| Formula | Symmetry | Functional | Bulk elastic modulus [GPa] |
|---|---|---|---|
| Hf3SiO8 | P-43m | r²SCAN+rVV10 | 258 |
| PdBe₃Cd₄Sn₈P₁₆ | I4̄, #82 | r2SCAN | 71 |
| SrV₃O₇ | Pmmn, #59 | r²SCAN+U | 53 |
| Sr2CdWO6 | P21/c | r²SCAN+rVV10 | 142 |
| CoRh₃Al₁₀ | P6₃/mmc, #194 | r2SCAN | 143 |
| WMn₃Ni₁₂ | Im3̄m, #229 | r2SCAN | 200 |
| Sc₄HfN₄ | I4/m, #87 | r²SCAN+rVV10 | 183 |
| V5Te4 | C2/m | r2SCAN | 50 |
| Cu₂P₇ | C2/m, #12 | r2SCAN | 78 |
| CaMgPd | Pnma, #62 | r²SCAN+rVV10 | 56 |
| Sr₂TeF₂ | P3̄m1, #164 | r2SCAN | 46 |
| Mg₂Co₃Si | R3̄m, #166 | PBEsol | 142 |